First-principles data

Within HSE06 ΔSCF on r2SCAN+rVV10 geometries, a surface Al atom (bonded to 3 O, and to F of the adsorbate; 0.3 Å above the adsorbate-free surface's top heavy atom; one of 3 alike) beside intact adsorbed TaF5 on clean (0001) face of Al2O3 in the alpha phase (adsorbed at an areal density of 0.73/nm²) (remark: its lab check passed, but had no case like this) is found to have an Al 2p3/2 relative binding energy (substrate line set to zero) of 0.67 eV.
An Al atom (in C2H6Al; bonded to 2 C, and to 3 Ag of the surface) of the adsorbed product of the step AlMe3 → AlMe2* + Me* on bare Ag(111) (coverage 0.87 per nm²) was studied in RPBE ΔSCF on r2SCAN+rVV10 geometries (remark: not checked against measurements; the product may have lower forms), where its core-level Al 2p3/2 binding-energy shift (relative to Al bonded to 3 C in gaseous AlMe3, after adding the adsorbate-free surface's work function) equals -2.23 eV.
Within r2SCAN ΔSCF on r2SCAN+rVV10 geometries, an Al atom (in AlClHO; bonded to O and Cl, and to 2 O of the surface) of the adsorbed product of the step O-AlMeCl* + H2O → O-AlCl(OH)* + CH4 (earlier: AlMe2Cl monomer binds at O-H and loses Me as CH4) on hydroxylated hexagonal La2O3(0001) (10.0 OH/nm²) (adsorbed at an areal density of 0.83/nm²) (remark: not checked against measurements; one of several forms of this termination; the surface is metastable, as it has a lower form; the product may have lower forms; a little less sure, as it converged slowly) is found to have an Al 2p3/2 XPS chemical shift vs. gas-phase Al(CH3)2Cl (its Al bonded to 2 C and Cl) of -2.98 eV and a screening contribution to the Al 2p3/2 CLS relative to gas-phase DMACl (Al bonded to 2 C and Cl) of -1.03 eV.
An Al atom (bonded to F and 2 C) of gaseous fluorodimethylaluminium (AlMe2F) (isolated gas-phase molecule) was studied in all-electron r2SCAN ΔSCF on r2SCAN+rVV10 geometries (remark: its lab check passed, but lacked some of these elements), where its ΔBE(Al 2p3/2) vs. gas-phase AlCl3 (reference Al bonded to 3 Cl) equals -2.14 eV.
A surface Al atom (bonded to 3 N, and to C of the adsorbate; 0.2 Å above the adsorbate-free surface's top heavy atom) beside reacted SiMe3(NHSiMe3) (split into C5H16NSi2 (on Al and N) and CH3 (on Al)) on pristine AlN(10-10) (adsorbed at an areal density of 0.59/nm²) was studied in r2SCAN ΔSCF on r2SCAN+rVV10 geometries (remark: its lab check passed, but had no case like this; other products may be lower), where its Al 2p3/2 relative binding energy (substrate line set to zero) equals 0.34 eV, its ΔBE_initial(Al 2p3/2) vs. substrate peak equals 0.20 eV and its final-state (screening) contribution to the Al 2p3/2 binding energy shift from the substrate line equals 0.14 eV.
Within HSE06 ΔSCF on r2SCAN+rVV10 geometries, an Al atom (in AlClHO; bonded to O and Cl, and to 2 O of the surface) of the adsorbed product of the step O-AlMeCl* + H2O → O-AlCl(OH)* + CH4 (earlier: AlMe2Cl monomer binds at O-H and loses Me as CH4) on hydroxylated m-HfO2(-111) slab with 2.3 singly coordinated and 2.3 bridge-bonded OH groups per nm² of surface (adsorbed at an areal density of 0.76/nm²) (remark: not checked against measurements; the product may have lower forms) is found to have an Al 2p3/2 XPS chemical shift vs. gas-phase Al(CH3)2Cl (its Al bonded to 2 C and Cl) of -0.86 eV.
Within PBEsol ΔSCF on r2SCAN+rVV10 geometries, an Al atom (in AlCl2; bonded to 2 Cl, and to 2 N and Ga of the surface) of reacted AlCl3 (split into AlCl2 (on Ga and N) and Cl (on Ga)) on pristine GaN(10-10) (adsorbed at an areal density of 1.01/nm²) (remark: not checked against measurements; other products may be lower) is found to have a ΔBE(Al 2p3/2) vs. gas-phase AlCl3 (reference Al bonded to 3 Cl) of -2.84 eV.
Within PBEsol ΔSCF on r2SCAN+rVV10 geometries, an Al atom (in CH3Al; bonded to C, and to 3 Pt of the surface) of reacted AlMe3 (split into CH3Al (on Pt) and 2 × CH3 (on Pt)) on Pt(111) (clean surface) (adsorbed at an areal density of 0.94/nm²) (remark: not checked against measurements; other products may be lower) is found to have a core-level Al 2p3/2 binding-energy shift (relative to Al bonded to 3 C in gaseous AlMe3, after adding the adsorbate-free surface's work function) of -1.06 eV.